{"compound": "WTiSe4", "space_group": "P-6m2", "method": "DFT (PBEsol)", "density of states N(E) averaged over approximately E_F ± 0.2 eV [states/eV per atom]": 0.250}